[rigid-ion Morse (force field)] tausonite (STO), uniaxial strain ∥ [001]: -1.5%: softest optical mode frequency at q = 0 (negative if unstable) = 170.6 cm⁻¹
[DFT (r2SCAN)] Bi2SSeTe, 2D form, -0.75% in-plane biaxial strain: softest optical mode frequency at q = 0 (negative if unstable) = 40.48 cm⁻¹
[vdW-DF] IrOS in P3m1, #156: softest optical mode frequency at q = 0 (negative if unstable) = 308.0 cm⁻¹
[r2SCAN+rVV10] half-Heusler YNiBi, biaxially strained by -3% in the (001) plane: softest optical mode frequency at q = 0 (negative if unstable) = 147.5 cm⁻¹
[DFT-PBE] In2AlAsSb2 in Imm2, #44, (001) biaxial strain, ε_∥ = -4.5%, ε_⊥ = 0: softest optical mode frequency at q = 0 (negative if unstable) = 26.59 cm⁻¹
[PET-MAD-S 1.6 (machine-learned potential)] Hg5STe4 in I4/mmm, #139: softest optical mode frequency at q = 0 (negative if unstable) = -31.47 cm⁻¹
[MACE-MPA-0 (machine-learned potential)] PtNi3Ge2Si2 in Pm: softest optical mode frequency at q = 0 (negative if unstable) = 79.96 cm⁻¹
[DFT (LDA)] SnSiGe2 in P-4m2, #115, uniaxial strain ∥ [100]: -3%: softest optical mode frequency at q = 0 (negative if unstable) = 61.23 cm⁻¹
[DFT-PBE] In2O3 in P-3m1: softest optical mode frequency at q = 0 (negative if unstable) = 89.28 cm⁻¹
[DFT-PBEsol] InGa2Al3As6 in Pm, #6: softest optical mode frequency at q = 0 (negative if unstable) = 44.72 cm⁻¹
[DFT-PBEsol] RuAg2 in Fm-3m: softest optical mode frequency at q = 0 (negative if unstable) = 136.1 cm⁻¹
[DFT-PBE] MgZnNF in P-6m2: softest optical mode frequency at q = 0 (negative if unstable) = 133.6 cm⁻¹
[DFT-PBEsol] LaZn2 in P6/mmm, #191, under +1.5% shear between [1-100] and [0001]: softest optical mode frequency at q = 0 (negative if unstable) = 119.4 cm⁻¹
[PET-OMat-S (machine-learned potential)] barium disilicide in P4132, #213, in the unit cell of SrSi2: softest optical mode frequency at q = 0 (negative if unstable) = 62.36 cm⁻¹
[PET-OMAD-S (machine-learned potential)] GaAlPSb in Pmm2, #25: softest optical mode frequency at q = 0 (negative if unstable) = 75.45 cm⁻¹
[PET-MAD-S 1.6+D3(BJ) (machine-learned potential)] K2TaNbS6 in Fm-3m, #225: softest optical mode frequency at q = 0 (negative if unstable) = -93.67 cm⁻¹
[PET-OMat-S (machine-learned potential)] RuNi2Si6 in P-3m1, #164: softest optical mode frequency at q = 0 (negative if unstable) = 65.20 cm⁻¹
[PET-OMAD-S (machine-learned potential)] BaSrHg10 in P6/mmm, #191: softest optical mode frequency at q = 0 (negative if unstable) = -27.35 cm⁻¹
[GFN1-xTB (tight binding)] CuPt-ordered InGaP2 in R3m, at 4.5 GPa: softest optical mode frequency at q = 0 (negative if unstable) = 43.92 cm⁻¹
[DFT-PBEsol] KMgScN2 in P-4m2, +0.8% uniaxial strain along [001]: softest optical mode frequency at q = 0 (negative if unstable) = 50.51 cm⁻¹
[DFT (r2SCAN)] TaPbS2 in P63/mmc: softest optical mode frequency at q = 0 (negative if unstable) = 15.14 cm⁻¹
[DFT-PBEsol] W2MoSi6 in C2/m, #12: softest optical mode frequency at q = 0 (negative if unstable) = 129.4 cm⁻¹
[DFT-PBE] Ba2ZrTiO6 in Fm-3m, #225, P = 5 GPa (remark: doubtful): softest optical mode frequency at q = 0 (negative if unstable) = 106.7 cm⁻¹
[DFT (r2SCAN)] Sc4InAlN6 in C2/m, #12, uniaxial strain ∥ [001]: -1%: softest optical mode frequency at q = 0 (negative if unstable) = 132.1 cm⁻¹, average high-frequency dielectric constant = 8.140, zero-frequency electronic refractive index (directional average) = 2.853